First-principles data

r2SCAN+rVV10 gives the etch step (*Ge)GeCl3 + HCl(g) → *GeH + GeCl4(g) (HCl breaking the last Ge-Ge back bond) on H-Ge(111) surface with each top Ge atom singly terminated (supercell cross-section 1.25 nm²) a Ge-Cl distance at the transition state (a bond that the reaction forms) of 2.65 Å, a Ge-H distance at the transition state (a bond that the reaction forms) of 1.92 Å, a Cl-H distance at the transition state (a bond that the reaction breaks) of 1.83 Å, a Ge-Ge distance at the transition state (a bond that the reaction breaks) of 2.97 Å and a lower bound on the transition state's imaginary frequency of 900 cm-1.